Calculated properties

Formula	Case	Functional	Remark	Impurity segregation energy with respect to the substitutional position in bulk W (negative = attractive) [eV]
W(Cu) Σ3 (112)/[1$\bar{1}$0] symmetric tilt grain boundary, bcc W host with Cu at the boundary	W substitutional site, 1.4 Å off the boundary plane, 1 solute/0.74 nm²	DFT-r2SCAN	this method missed its lab check	-0.45